Crystal & Symmetry & Case & Method & Remark & Theoretical surface bandgap E$_g$ [eV] \\
\hline
CaSeO$_4$(010) & Cmce & O termination above CaSeO$_2$ & r2SCAN & - & 4.35 \\
AsPO$_4$(011) & Pnma & As termination above O & r2SCAN+rVV10 & - & 4.94 \\
BeCN$_2$(110) & I$\bar{4}$2d & N termination above BeC & r2SCAN & - & 4.60 \\
Ca2NF & Fd-3m & (210) surface, ending in Ca over Ca2N2F2 & r2SCAN & - & 0.25 \\
LaSc$_3$B$_4$O$_{12}$(11$\bar{1}$) & C2/c & 3 O termination above ScO & r2SCAN & - & 4.39 \\
MnBa$_2$TeO$_6$(111) & Fm$\bar{3}$m & a half layer of Mn termination above BaO$_3$ & r2SCAN+U & - & 1.19 \\
Mg5SeS4 & I4/mmm & (112) surface, ending in half a plane of MgSe over MgS & r2SCAN & - & 3.22 \\
Ge$_3$O$_4$(100) & P4$_2$/mbc & Ge (out of GeO$_2$) termination above 2 O (out of GeO$_2$) and Ge & r2SCAN & - & 2.52 \\
InSiO3 & P-31m & (0001) surface, ending in In over 3 O & r2SCAN & - & 0.00 \\
NbCa$_7$Si$_2$N$_9$(010) & P2$_1$/m & a half layer of Ca termination above Ca, a half layer of Ca and 2 N & r2SCAN & The ionisation energy lies outside the usual range, so it may be wrong & 0.34 \\
InGa7Sb8 & F-43m & (100) surface, ending in half a plane of Ga over 4 Sb & r2SCAN+rVV10 & - & 0.26 \\
CdCu$_2$SiSe$_2$S$_2$(100) & C2 & a half layer of Cu termination above SeS & r2SCAN & - & 1.07 \\
Pb$_4$Rb$_2$O$_7$(010) & P$\bar{1}$ & Rb$_2$PbO$_2$ termination above O & r2SCAN & - & 1.36 \\
Ca3InN3 & Cmcm & (111) surface, ending in Ca over CaN & r2SCAN & - & 0.25 \\
CuLaS$_2$(001) & P2$_1$/c & a half layer of S termination above Cu & r2SCAN & - & 1.53 \\
Sr2CoWO6 & P-1 & (1-10) surface, ending in half a plane of Co over SrO2 & r2SCAN+U & - & 2.27 \\
Ca3Ga2P4 & C2/c & (100) surface, ending in half a plane of Ca over P & r2SCAN & - & 1.31 \\
Y$_2$Se$_2$S(010) & Immm & Y$_2$Se$_2$S termination above Y$_2$Se$_2$S & r2SCAN+rVV10 & - & 1.40 \\
Hf$_7$CeO$_{16}$(11$\bar{3}$) & P$\bar{1}$ & 4 O termination above 4 O and 3 O & r2SCAN & - & 1.95 \\
BeS(11$\bar{2}$0) & P6$_3$mc & BeS termination above BeS & r2SCAN & - & 3.36 \\
RuMg$_2$H$_6$(331) & Fm$\bar{3}$m & 2 H (out of MgH$_3$) termination above MgH (out of MgH$_3$) and Ru & r2SCAN & - & 2.96 \\
HfGe$_2$O$_6$(110) & C2/c & O termination above O and Hf & r2SCAN & - & 4.49 \\
NiBa$_2$TeO$_6$(10$\bar{1}$4) & R$\bar{3}$m & a half layer of Ba termination above O & r2SCAN+U & - & 2.42 \\
CoBr$_2$(0001) & P$\bar{3}$m1 & Br termination above Co & r2SCAN+U+rVV10 & - & 2.66 \\
WSrBa$_2$O$_6$(100) & I4/m & O termination above O and Ba$_2$SrWO$_2$ & r2SCAN & - & 2.79 \\
C$_{30}$H$_{26}$Cu$_3$N$_4$O$_{10}$(01$\bar{1}$) & P$\bar{1}$ & H (out of CH) termination above H (out of CH$_2$), a half layer of H, C, C (out of CH) and 2 H & r2SCAN+rVV10 & - & 0.79 \\
RuLaBa$_2$O$_6$(11$\bar{2}$0) & R$\bar{3}$ & a half layer of O termination above O & r2SCAN & - & 0.93 \\
Pt$_2$Sr$_3$O$_6$(010) & C2/c & Sr$_2$O$_2$ termination above Sr & r2SCAN & - & 2.02 \\
wurtzite MgTe & P63mc & (21-30) surface, ending in MgTe over MgTe & r2SCAN+rVV10 & - & 3.16 \\
CaBa$_2$Si$_2$O$_6$(0001) & R$\bar{3}$m & Si termination above Ba & r2SCAN & - & 0.00 \\
SbAsTe3 & C2/m & (100) surface, ending in Te over AsTe & r2SCAN+rVV10 & - & 0.26 \\
CuGeF$_6$(010) & P$\bar{1}$ & F termination above 2 F & r2SCAN & - & 1.24 \\